Ca3MoN3 (P63/m) was studied in HSE06, where its theoretical band gap equals 0.00 eV.